DFT results

Formula  System  Theory  Remark  Log10 of the net rate per site in s⁻¹, ignoring competing reactions (250 °C)  Log10 of the net rate per site in s⁻¹, ignoring competing reactions (400 °C)  Log10 of the net rate per site in s⁻¹, ignoring competing reactions (550 °C)
a-SiO2 (4.1 OH/nm²)  reaction [C7H17NO2Si]H* + MoO2Cl2 → [C7H17NO2Si]MoO2Cl* + HCl at a full inhibitor layer of (3-aminopropyl)triethoxysilane (bound by APTES + H* → SiC7H18NO2* + C2H6O; 1.4 per nm²), less one molecule per cell,, 1.45 nm² supercell, gas pressure 10 Pa  transition-state theory on HSE06-D3(BJ)//r²SCAN+rVV10  not checked against measurements; one patch of a glass that a learned potential made; the slab has a lower form; with estimated vibrations  -1.3  -1.0  -0.8